Calculated properties

Q: What does LDA give for AlGaO₃ (R3c, No. 161) (biaxially strained by +3.6% in the (0001) plane) (remark: without LO-TO splitting)?
A: The highest-frequency Γ mode without LO–TO splitting is 671 cm^-1.

Task: estimate the r2SCAN result for ordered Sn₀.₁₂₅Si₀.₈₇₅ (P4̄3m, No. 215) (remark: without LO-TO splitting).
Answer: highest-frequency Γ mode without LO–TO splitting 487 cm^-1